Computed values

crystal & symmetry & case & theory & remark & result \\
\hline
Al$_{2}$BP$_{2}$As (100) surface & I$\bar{4}$m2 & 9.1 Å film & HSE & - & computed energy band gap 0.6 eV \\
TaIrCoAl & P4mm & neutral Al vacancy, 32-atom cell & HSE & - & D(E) averaged from about 0.4 eV below to about 0.4 eV above E$_{F}$ 0.503 states/eV per atom \\
Mg$_{2}$FeTaO$_{6}$ & R3 & neutral vacant oxygen site (VO) (site 1 of 2), 40-atom cell & TASK & not the ground state & net spin magnetisation per cell 18 Bohr magnetons; largest local magnetic moment (spin contribution) 4.148 Bohr magnetons \\
BaVAsO$_{6}$ & P312 & neutral arsenic self-interstitial ($\mathrm{As_{i}}$), 27-atom cell & PBEsol+U & - & computed largest spacing between adjacent energy levels near the Fermi level 1.656 eV; computed energy separation between the highest filled and lowest empty states 1.656 eV \\
Cs$_{2}$KInCl$_{6}$ (110) surface & Fm$\bar{3}$m & 7.7 Å film & PBEsol+D3(BJ) & doubtful: it includes the strain energy of another functional's geometry & γ$_{surf}$ 0.3 J/m2 \\
TiPt$_{4}$S$_{3}$Se$_{7}$ & P3m1 & substitutional phosphorus on the sulfur site (PS) (site 1 of 3), 1 in 9 & r²SCAN+D3(BJ) & - & D(E) averaged from about 0.4 eV below to about 0.4 eV above E$_{F}$ 0.195 states/eV per atom \\
VCr$_{2}$Mn$_{3}$ & P4/mmm & substitutional tungsten on the chromium site ($\mathrm{W_{Cr}}$), 1 in 8 & r²SCAN & - & lattice parameter a 2.831 angstrom; c-axis length 8.503 angstrom; mean dopant–neighbour distance over the 8 closest atoms 2.495 angstrom; atomic volume change ΔΩ/Ω$_{0}$ 1.959 % \\
BaNiSi (100) surface & P4/nmm & 12.0 Å film & optB88-vdW & - & D(E) averaged from about 0.2 eV below to about 0.2 eV above E$_{F}$ 0.763 states/eV per atom \\